Calculations on the (11-20) surface of Mo4InGeC2 (space group P-6m2) (7.8 Å film) with HSE06 yield a WF of 4.16 eV. Calculations on a nanosheet of YInSe3 (space group R3m) (2 layers thick) with mTASK (remark: doubtful) yield a WF of 3.60 eV. With PBEsol, we obtain for the (11-20) face of TaVCrC2 (space group R3m) (4.5 Å thick layer) a WF of 3.91 eV. With WC, we obtain for the (10-10) face of Ca3PdAl3Ge2 (space group P-62m) (18.0 Å thick layer) a WF of 2.44 eV. With HSEsol+SOC, we obtain for the (110) face of Mg8Bi (space group I4/mmm) (13.7 Å thick layer) a WF of 3.80 eV. With GAM, we obtain for the (010) face of Ag3GeS4 (space group Pmn21) (13.6 Å thick layer) a WF of 6.00 eV. With HSE06, we obtain for the (111) surface of Pd6Zn2B (space group Fm-3m) (18.3 Å film) a WF of 4.62 eV. Calculations on the (110) face of La6CN2 (space group P-1) (6.2 Å thick layer) with HSE06 yield a WF of 2.46 eV.